With r2SCAN, we obtain for the recoil ejection of Cl from the surface of Si(100)(2×1) with H–Si–Si–H dimers after replacement of H by Cl to a coverage of 3.4 × 10¹⁴ atoms/cm² (outermost Cl atom with 1 Cl-Si bond to the surface, recoil along the outward surface normal, 1.18 nm² cell, 0 K) (remark: Bader's method divides the host's own bonds unreliably) a mean Bader charge on the bonded Si neighbors before the kick of 0.63 e.